- a-InGaZnO4 model prepared by cooling at 270 K/ps, In atom (neighbours O at 2.06, 2.12, 2.15 and 2.16 Å; nearest metal Zn at 2.82 Å; 2.1 Å from the defect) at an O vacancy holding one H (charge 0; as H on metal; the missing O was bonded to 1 In, 1 Ga and 1 Zn; nearest metals Zn at 1.7 Å, In at 2.1 Å, Ga at 2.5 Å, Zn at 3.2 Å and Zn at 3.5 Å): r2SCAN (remark: not checked against measurements; a learned potential made the glass; this method's Ga and In couplings were 30 to 70% too small in two measured radicals; the isotropic part lacks core polarization; this form is never the stable one in HSE06) ¹¹⁵In isotropic hyperfine coupling constant 999 MHz, ¹¹⁵In HFCC (smallest-magnitude principal component) 934 MHz, ¹¹⁵In A-tensor principal value (middle by absolute value) 950 MHz, strongest principal hyperfine coupling to the indium-115 nucleus 1114 MHz